When Be substituting for Al in Ga3AlAsP2Sb (space group Aem2) (1 in 4) is calculated with PBEsol (remark: doubtful), the energy of substitution is 0.65 eV.
When a copper atom occupying a gold lattice site (Cu_Au) in AlAuFeMn (space group F-43m) (sublattice concentration 1/8) is calculated with PET-OMat-S (machine-learned potential), the energy of substitution is 0.24 eV.
When Se substituting for Sb in InGa2As2Sb (space group P3m1) (1 in 4) is calculated with LDA, the energy of substitution is -0.19 eV.
We ran PBEsol on a bismuth atom occupying a magnesium lattice site (Bi_Mg) in ScMgKN2 (space group P-4m2) (sublattice concentration 1/8) and found that its energy of substitution is 3.04 eV.
When a cadmium atom occupying an aluminum lattice site (Cd_Al) in AlAsN2O (space group Cc) (sublattice concentration 1/6) is calculated with PBE+D3(BJ) (remark: doubtful: it includes the strain energy of another functional's geometry), the energy of substitution is 6.15 eV.
When a silicon atom occupying a hafnium lattice site (Si_Hf) in tetragonal hafnium(IV) oxide (sublattice concentration 1/8) is calculated with MACE-MPA-0 (machine-learned potential), the energy of substitution is 3.13 eV.
We ran RPBE on a chlorine atom occupying a selenium lattice site (Cl_Se) (site 2 of 5) in Mg3Cd3SSe5 (space group P3m1) (sublattice concentration 1/20) (remark: doubtful: it includes the strain energy of another functional's geometry) and found that its energy of substitution is 0.50 eV.
We ran MACE-MPA-0 (machine-learned potential) on an arsenic atom occupying a phosphorus lattice site (As_P) in filled skutterudite Os4LaP12 (space group Im-3) (sublattice concentration 1/24) and found that its energy of substitution is 0.52 eV.